{"formula": "clean NiSi(010) facet (space group No. 62 in the Pnma setting, shortest lattice vector b)", "case": "aniline adsorbed, 1.13 nm² supercell", "xc": "r²SCAN+rVV10", "remark": "the slab has a lower form", "shortest distance from the molecule's C to the surface's Si [Å]": 2.01, "shortest distance from the molecule's C to the surface's Ni [Å]": 2.11, "increase in d(C-C) over its gas-phase value for the adsorbed molecule's most stretched C-C bond [%]": 11, "Bader charge of the adsorbate [e]": -1.31}